Formula	Symmetry	Theory	E$_{f}$ [eV per atom]
tetragonal Ca$_{2}$PdPt$_{4}$Sn$_{3}$	No. 115	r²SCAN	-0.76